Simulation summary

N2H4* → 2 NH2* on F-precovered Mo(110) (10.7 F/nm²), cell cross-section 1.12 nm^2
functional: harmonic transition-state theory on rev-vdW-DF2
remark: this method missed its lab check on clean surfaces' barriers; the layer has a lower arrangement that the search missed; any barrier to entering the layer is left out
log10 of the reactive sticking coefficient at 300 °C, neglecting site blocking by the layer: 0.0